Simulation summary

Ti₅Nb₃C₂N₆ in No. 6 / r2SCAN+SOC / electronic density of states near the Fermi level (within about 0.4 eV): 0.385 states/eV per atom
Sr₃GaO in No. 221, neutral Ga vacancy (V_{Ga}), 40 atoms/cell / HSE06 / electronic density of states near the Fermi level (within about 0.4 eV): 0.456 states/eV per atom
InBi in No. 129, Li on the In site (Li_{In}), 1 of 16 replaced / BEEF-vdW / electronic density of states near the Fermi level (within about 0.4 eV): 0.389 states/eV per atom
Y₂AuCuSi₂ in No. 187, Pt on the Cu site (Pt_{Cu}), 1 of 4 replaced / HSE12s / electronic density of states near the Fermi level (within about 0.4 eV): 0.238 states/eV per atom
Zr₃Pd₂Zn₇ in No. 12, Y on the Zr site (Y_{Zr}) (15-fold site), 1 of 9 replaced / r2SCAN / electronic density of states near the Fermi level (within about 0.4 eV): 0.735 states/eV per atom
SnGe11 in Pmm2, neutral Sn-on-Ge antisite (site 5 of 7), 24-atom cell / PBEsol / electronic density of states near the Fermi level (within about 0.4 eV): 0.055 states/eV per atom
Nb₅Ir₇ in No. 25, neutral Nb vacancy (V_{Nb}) (site 3 of 3), 24 atoms/cell / PBEsol / electronic density of states near the Fermi level (within about 0.4 eV): 0.847 states/eV per atom
TaCuGa2 in P4/mmm, Ge substituting for Ga, 1 in 16 / optPBE-vdW / electronic density of states near the Fermi level (within about 0.4 eV): 0.271 states/eV per atom
ordered Zn₂MgIn₀.₅Ga₀.₅ in No. 2 / PBEsol (remark: doubtful: it relaxed to a cell whose proportions differ from the given one's by over 8%) / electronic density of states near the Fermi level (within about 0.4 eV): 0.330 states/eV per atom / alloy formation enthalpy from the C2/m parent compounds Zn₂GaMg and Zn₂InMg: 4.873 meV/atom
ScCu₂Al₃ in No. 191 / HSE06 / electronic density of states near the Fermi level (within about 0.4 eV): 0.243 states/eV per atom
W9Sn2Pt16 in C2, far pair / rMS-RPBEl / electronic density of states near the Fermi level (within about 0.4 eV): 0.599 states/eV per atom
La₃Zn₂Ga in No. 123, Ag on the Zn site (Ag_{Zn}), 1 of 8 replaced / PBEsol / electronic density of states near the Fermi level (within about 0.4 eV): 0.899 states/eV per atom
HfNbO4 in P-421m / OFR2 (remark: doubtful: a missing or small moment may come from starting with too little spin, or none) / electronic density of states near the Fermi level (within about 0.4 eV): 0.575 states/eV per atom
V₅Sb₄ in No. 87, Mo on the vanadium site (Mo_{V}) (12-fold site), 1 of 15 replaced / r2SCAN / electronic density of states near the Fermi level (within about 0.4 eV): 0.676 states/eV per atom
TiNi₂Ga in No. 123 / vdW-DF2 / electronic density of states near the Fermi level (within about 0.4 eV): 0.828 states/eV per atom
LaZr₂Ga₂ in No. 139, neutral La interstitial (Laᵢ), 25 atoms/cell / PBEsol / electronic density of states near the Fermi level (within about 0.4 eV): 0.910 states/eV per atom
Sr₆IrRh in No. 38 / r2SCAN+D3(BJ) / electronic density of states near the Fermi level (within about 0.4 eV): 0.569 states/eV per atom
C14 HfMn2 in P63/mmc, Zr substituting for Hf, 1 in 12 / r2SCAN+rVV10 / electronic density of states near the Fermi level (within about 0.4 eV): 0.768 states/eV per atom / spin polarisation of the electronic states near the Fermi level: -25.54 % / total magnetic moment per cell: 59.02 μB / largest local magnetic moment (spin contribution): 3.264 μB
MgScAu₂Si₂ in No. 38, Sn on the Si site (Sn_{Si}), 1 of 8 replaced / r2SCAN+SOC / electronic density of states near the Fermi level (within about 0.4 eV): 0.295 states/eV per atom
Cu3Au-type Pt₃In, Sb on the Pt site (Sb_{Pt}), 1 of 24 replaced / r2SCAN / electronic density of states near the Fermi level (within about 0.4 eV): 0.445 states/eV per atom
ZrPtSe₂Te₂ in No. 156 / rVV10 / electronic density of states near the Fermi level (within about 0.4 eV): 0.274 states/eV per atom
Y4BiTe3 in Cmmm / SOGGA11 / electronic density of states near the Fermi level (within about 0.4 eV): 0.506 states/eV per atom
MoIr₄Rh₂Ga in No. 123 / PBEsol / electronic density of states near the Fermi level (within about 0.4 eV): 0.651 states/eV per atom / Hill-averaged shear modulus GH: 172.3 GPa / E_Hill: 437.4 GPa / elastic stiffness coefficient c11: 580.8 GPa / elastic stiffness coefficient c12: 134.4 GPa / elastic stiffness coefficient c13: 231.0 GPa
FeNi5W2 in I4/mmm / PBEsol / electronic density of states near the Fermi level (within about 0.4 eV): 1.147 states/eV per atom / Hill-averaged shear modulus GH: 94.24 GPa / E_Hill: 254.0 GPa / VRH Poisson's ratio: 0.347 / speed of sound (longitudinal, polycrystalline): 5.587 km/s / transverse elastic wave velocity in the polycrystal: 2.701 km/s
K₃HfTa₂O₉ in No. 164, neutral C at an interstitial site (Cᵢ), 45 atoms/cell / r2SCAN+SOC (remark: doubtful: the average over energy may be far from the value at the Fermi level itself, and can even change the other way) / electronic density of states near the Fermi level (within about 0.4 eV): 0.061 states/eV per atom
D022 TaAl3 in I4/mmm / vdW-DF3-opt2 / electronic density of states near the Fermi level (within about 0.4 eV): 0.195 states/eV per atom
Au₄GeSb₃ in No. 221, Ni on the Au site (Ni_{Au}) (next to 6 Sb), 1 of 16 replaced / AM05 / electronic density of states near the Fermi level (within about 0.4 eV): 0.425 states/eV per atom
Sr₂Cu₃ZnSn₄ in No. 21, Bi on the Sn site (Bi_{Sn}) (site 1 of 3), 1 of 12 replaced / HSE06 / electronic density of states near the Fermi level (within about 0.4 eV): 0.299 states/eV per atom
TiHf₂TaSe₈ in No. 10 / r2SCAN+D3(BJ)-ATM / electronic density of states near the Fermi level (within about 0.4 eV): 0.339 states/eV per atom
Y2Mo2O7 in Fd-3m, Bi substituting for Mo, 1 in 8 / SOGGA / electronic density of states near the Fermi level (within about 0.4 eV): 0.278 states/eV per atom / spin polarisation of the electronic states near the Fermi level: 68.18 % / total magnetic moment per cell: 13 μB / largest local magnetic moment (spin contribution): 1.964 μB
Zr3In in I4/mmm, Ta substituting for Zr (site 1 of 2), 1 in 27 / SG4 / electronic density of states near the Fermi level (within about 0.4 eV): 0.991 states/eV per atom
In₂AlSb₃ in No. 59 / WC / electronic density of states near the Fermi level (within about 0.4 eV): 0.342 states/eV per atom